| Compound | Space group | Case | Method | Theoretical band gap [eV] | observed |
|---|---|---|---|---|---|
| Ag₃IrNiRu₂ | Cm | - | HSE12 | 0.00 | - |
| C₆H₆S₆ | P2₁/c | at a pressure of 4.5 GPa | HSE06+D3 | 3.28 | - |
| α-zinc phosphide | P4₂/nmc | - | B3LYP | 1.38 | band gap = 1.5 eV (300 K, direct) |
| AlGa₄InO₁₂Sc₂ | C2 | -1% [100] uniaxial strain | DFT-HSE06 | 4.48 | - |